{"formula": "gaseous HfF2(NH3)", "case": "name: amminedifluorohafnium", "xc": "ωB97M-V//ωB97X-D3(BJ)", "remark": "the spin-orbit correction may lower a closed shell slightly too much", "Hf 6s character of the vertically ionized orbital [%]": 57, "Hf 5d character of the vertically ionized orbital [%]": 32, "residual weight of the vertically ionized orbital after projecting out the occupied free-atom shells [%]": 6, "RMS radius of the orbital vacated by vertical ionization [Å]": 1.9}